Computed values

α-cristobalite SiO2(101) with 4.9 single silanols per nm², band of the bend of OH bonded to Si (mixed with the Si-O stretch of OH bonded to Si; motion of the slab's own bonds; the lower in wavenumber of 2 such; one mode per cell) at the reacting site before the step Hf-O-H* + SiMe3(NMe2) → Hf-O-SiMe3* + HNMe2 (earlier: HfCl4 binds at O-H and loses Cl as HCl, then H2O replaces the grafted group's Cl with OH, releasing HCl (three times)), 1.6 nm² cell by rev-vdW-DF2 (remark: such values missed their lab check in r2SCAN+rVV10) -> ν̃_harm 975 cm⁻¹
α phase of the clean GaAs(001)-c(4×4) surface, reaction H2O(g) → OH* + H* (dissociative adsorption; OH goes to the Ga atom and H to the As atom) at the two atoms of one dimer (bare Ga and bare As), the dimer is the middle one of its block, 1.28 nm² cell by r2SCAN+rVV10 (remark: not checked against measurements) -> precursor-state adsorption energy before reaction (negative = bound) -0.73 eV, product energy referenced to the separated reactants -0.33 eV
β-Si3N4, Hf_Si, charge -2, no free-carrier scattering, 1e20 defects/cm³, averaged over directions by r2SCAN + T-matrix and Boltzmann transport (remark: this method missed its lab check on dopants that give free carriers; the defect's scattering is probably a little low; this method makes the pure crystal's conductivity far too high) -> phonon thermal conductivity at 200 K 61.1 W/m-K, phonon thermal conductivity at 400 K 40.6 W/m-K, phonon thermal conductivity at 600 K 31.9 W/m-K
isolated slab with 5 metal-atom layers built from bulk P42/nmc Hf0.5Zr0.5O2 in the (101) orientation, indexed on a 3.6 × 3.6 × 5.2 Å cell, Hf and Zr in alternate planes, with 4 × (O replaced by NH) on each face per 45 Å² cell by LDA on r2SCAN+rVV10 geometries (remark: not checked against measurements; the bare film is only metastable) -> energy of reaction of the bare film with NH3 to release H2O, per O replaced by NH (exothermic if negative) 0.980 eV
cubic RuTi in No. 221, Ni_Ti, rich limits set by the pure elements or spontaneous vacancies, ignoring other compounds by RPBE on r2SCAN geometries (remark: not checked against measurements) -> solution energy of Ni under Ru-rich conditions, relative to bulk Ni 0.61 eV, solution energy of Ni under Ti-rich conditions, relative to bulk Ni 2.09 eV
hydrogen interstitial (H_i) in amorphous In-Zn oxide with In:Zn = 2:1, mean over sites by DD-PBE0 + transition-state theory with r2SCAN prefactors (remark: a learned potential made the glass; not checked against measurements; leaves out hops that are too fast for the theory, which lowers the mean) -> order of magnitude (log10) of the per-second rate at which the proton moves to another O by its lowest-barrier hop at 400 °C, charge state +1 8.0
bilayer of GaSe-type GaInSe2 (Se-Ga-In-Se from the bottom) on GaSe-type GaInSe2 (Se-In-Ga-Se from the bottom) in AbbA AbbA stacking, sites lettered from the bottom, anions in capitals by LDA (remark: not checked against measurements) -> stacking energy relative to AbbA BccB 73.82 meV per unit cell, interlayer separation measured between the facing planes of atoms 3.829 Å
4H-SiC in P63mc, interstitial Au, 4H polytype, charge 0, spin 1/2, about C1 symmetry, nucleus: Si with 2 C at 1.79 to 1.83 Å, 1 Au at 2.15 Å and 2 Si at 2.45 to 2.49 Å, with the most spin by HSE06 (remark: this charge is never the stable one) -> Voronoi spin population of the atom 0.364 electrons, atomic s spin population ρs (PAW sphere) 0.048 electrons, atomic p spin population ρp (PAW sphere) 0.144 electrons, d-orbital spin population in the atom's PAW sphere 0.015 electrons